DFT results

rock-salt MgSe
functional: r2SCAN
isotropic shear modulus μ (Hill approximation): 46.93 GPa
Young's modulus (Voigt–Reuss–Hill average): 114.2 GPa
elastic modulus C11: 126.0 GPa
elastic modulus C12: 37.66 GPa
elastic modulus C44: 48.86 GPa

FeBr₂, ultrathin sheet
functional: PBEsol
ΔHf: -0.5 eV per atom

Ti3W3Zn4 (space group Amm2)
functional: PBE
unit-cell edge length a: 3.265 Å
cell length b: 9.623 Å
c-axis length: 9.833 Å
theoretical density: 10.28 g/cc
average distance from each atom to its closest neighbor: 2.495 Å

LaScHf₂O₇ (space group Immm, No. 71), C2 site ordering, fraction of unlike pairs = 67%
functional: PBEsol
remark: doubtful: the cells may differ in a second way, such as a distortion that only some of them made, so their differences needn't come from the stated change
ΔHf: -3.6 eV per atom